At the r2SCAN+rVV10 level, the reaction Zr-O + HF → Zr-F + H-O of one molecule with one Zr-O bond in amorphous Zr2Al2O7 (at one 2.22 Å bond picked for a low product, with the attacked Zr bonded to 7 O, and the leaving O to 3 Zr at angles of 87° and 104° to the bond) (remark: this method missed its lab check on reaction energies; a learned potential made the glass; other bonds change too; the search is unsure in glasses with a metal; the molecule splits at another bond first) shows a change in Gibbs free energy on reaction at 1 bar per gaseous species and 25 °C of -0.98 eV, a change in Gibbs free energy on reaction at 1 bar per gaseous species and 400 °C of -0.37 eV and a change in Gibbs free energy on reaction at 1 bar per gaseous species and 900 °C of 0.43 eV.

At the r2SCAN+rVV10 level, the reaction Si-Si + H2 → Si-H + H-Si of one molecule with one Si-Si bond in hydrogenated amorphous silicon carbide (SiC:H) with 42% H (modelled as Si40C44H60) (at one 2.41 Å bond picked as typical, with the attacked Si bonded to 3 C and 1 Si, and the leaving Si to 3 C and 1 Si at angles of 100°, 104° and 118° to the bond) (remark: this method missed its lab check on reaction energies; the glass is a bond-switching model) shows a change in Gibbs free energy on reaction at 1 bar per gaseous species and 25 °C of 0.78 eV, a change in Gibbs free energy on reaction at 1 bar per gaseous species and 400 °C of 1.31 eV and a change in Gibbs free energy on reaction at 1 bar per gaseous species and 900 °C of 2.02 eV.